We ran PBEsol on HSE06 geometries on an O vacancy neighboring a Zn substitutional on Sn in tetragonal rutile tin(IV) oxide (charge +1, spin 1/2, about Cs symmetry, nucleus: Sn with 5 O at 1.95 to 2.04 Å, 3.93 Å from the atom with the most spin) (remark: the isotropic part lacks core polarization) and found that its isotropic ¹¹⁹Sn hyperfine coupling a is 14.3 MHz and its axial ¹¹⁹Sn hyperfine coupling b (A∥ = a + 2b) is -0.15 MHz.